{"formula": "Ga4SnSb2Te", "sg": "I-42m", "xc": "r2SCAN+rVV10", "density [g/cm^3]": 5.50, "energy relative to the most stable decomposition products [meV per atom]": 20, "atomisation energy per atom [eV per atom]": 3.13}
{"formula": "LiYPtSn", "sg": "F-43m", "xc": "r2SCAN+rVV10", "density [g/cm^3]": 9.14, "energy relative to the most stable decomposition products [meV per atom]": -32, "atomisation energy per atom [eV per atom]": 4.88}